Computed values

* wurtzite GaN (space group P63mc), Fe on Ga's site next to a vacancy of Ga, charge -3, spin 5/2, about C1 symmetry, nucleus: Ga with 4 N at 1.85 to 1.99 Å, 3.14 Å from the atom with the most spin: r2SCAN on HSE06 geometries (remark: the isotropic part lacks core polarization; in a test radical the isotropic part was over 25% off the all-electron value) gallium-69 contact hyperfine constant 22.8 MHz, axial hyperfine coupling constant b of ⁶⁹Ga (with A∥ = a + 2b) 1.66 MHz